DFT results

## Tl3Y3USe8 (R-3m)
r2SCAN+rVV10 results
site moments (U): 2.00 μB